Calculated properties

formula; space group; method; E_f [eV/atom]
Cs2TlSbBr6; P21/c; r²SCAN+rVV10; -1.32
Cs2AgCaF6; P4/mmm; r2SCAN meta-GGA; -2.89
hexagonal Ga₂RhCa₆; P-62m; r2SCAN meta-GGA; -0.37
RbPSe3; P3121; r²SCAN+rVV10; -0.65
cubic Fe₃Mn; Pm-3n; r2SCAN meta-GGA; 0.12
BaMn(PO4)ClF; P21/c; r²SCAN+U; -2.79
monoclinic cobalt(III) phosphate (CoPO₄); P2₁; r²SCAN+U; -1.88
Ni2PdTe3; P21/m; r²SCAN+rVV10; -0.22